Formula & Symmetry & Case & Theory & Remark & Result \\
\hline
niobium trialuminide (NbAl3) & I4/mmm & D0₂₂ lattice strained normal to the (110) plane, in-plane lattice parameters held fixed & r²SCAN & - & volume change (at 18% tensile strain) 18.0 %; volume change (at 21% tensile strain) 21.0 %; volume change (at 24% tensile strain) 24.0 %; volume change (at 27% tensile strain) 27.0 % \\
ZnO & P63mc & wurtzite structure, under a constant hydrostatic pressure of 4 GPa, in shear on (0001) along [1-100], other stresses relaxed, stress and strain counted from the hydrostatic state & r²SCAN & - & volume change (at 21% shear strain) -2.3 %; volume change (at 24.5% shear strain) -3.2 %; volume change (at 28% shear strain) -4.1 %; volume change (at 31.5% shear strain) -5.2 %; volume change (at 35% shear strain) -6.4 % \\
scandium trialuminide (Al3Sc) & Pm-3m & L1_2, 8 GPa constant pressure, shear in the [11-2] direction on the (111) plane, other stress components relaxed, stress and strain referenced to the state under pressure & r²SCAN & - & volume change (at 1.4% shear strain) 0.0 %; volume change (at 3.5% shear strain) 0.1 %; volume change (at 7% shear strain) 0.2 %; volume change (at 10.5% shear strain) 0.5 %; volume change (at 14% shear strain) 0.9 %; volume change (at 17.5% shear strain) 1.5 % \\
platinum dialuminide (PtAl2) & Fm-3m & CaF2-type lattice under a superposed triaxial tension of 2 GPa, sheared in the (001) plane in the [110] direction, other stresses relaxed, referenced to the hydrostatic state & r²SCAN & past the first instability in r2SCAN & volume change (at 35% shear strain) -2.2 %; volume change (at 38.5% shear strain) -2.2 %; volume change (at 42% shear strain) -1.5 %; volume change (at 43.8% shear strain) -1.0 %; volume change (at 45.5% shear strain) -0.3 % \\
molybdenum (Mo) & Im-3m & ordered alloy with S on 1 of 16 Mo sites, charge-neutral Mo15S cell with P4mm symmetry, under [100] uniaxial tensile stress, remaining stresses zero & r²SCAN & the cell distorts with no load, and only one orientation of that was followed & volume change (at 1% tensile strain) 0.5 %; volume change (at 2.5% tensile strain) 1.3 %; volume change (at 5% tensile strain) 2.6 %; volume change (at 7.5% tensile strain) 3.8 %; volume change (at 10% tensile strain) 4.9 %; volume change (at 12.5% tensile strain) 6.1 % \\
NbN & Fm-3m & in shear on (001) along [100], other stresses relaxed & r²SCAN & in r2SCAN the structure is unstable, or nearly so, even before it's strained & volume change (at 11.4% shear strain) 0.1 %; volume change (at 11.8% shear strain) 0.1 %; volume change (at 12.2% shear strain) 0.1 %; volume change (at 14% shear strain) 0.1 % \\
disilicon dinitride oxide (Si2N2O) & Cmc2_1 & sinoite-type, c < b < a setting, (100)[001] shear, all other stress components relaxed & r²SCAN & - & volume change (at 34.1% shear strain) -2.9 %; volume change (at 35% shear strain) -3.6 % \\